DFT results

Crystal	System	Functional	Remark	Lower bound on log10 of the oxidized TiN:SiO2 uptake-rate ratio at 150 °C	Lower bound on log10 of the oxidized TiN:SiO2 uptake-rate ratio at 250 °C	Lower bound on log10 of the oxidized TiN:SiO2 uptake-rate ratio at 350 °C	Upper limit of log10 of the uptake rate on oxidized TiN over that on SiO2 at 150 °C	Upper limit of log10 of the uptake rate on oxidized TiN over that on SiO2 at 250 °C	Upper limit of log10 of the uptake rate on oxidized TiN over that on SiO2 at 350 °C
TiN(111) having a complete layer of O at the next N positions with H on one O in three, as against amorphous SiO2 with 4.1 OH/nm²	initial uptake of bis(ethylbenzene)molybdenum with no inhibitor, precursor at 10 Pa	transition-state theory on optB88-vdW//r2SCAN+rVV10 (no better than guessing on published processes)	r2SCAN+rVV10 missed its lab check on sticking probabilities; first steps on ideal surfaces, not a film's selectivity; one patch of a glass that a learned potential made; the limits are for a further step that takes 1 s or no time; the slab has a lower form; this approach missed its lab check on selectivity; uptake on SiO2 is rough	-10.6	-7.6	-6.2	3.2	-3.3	-0.4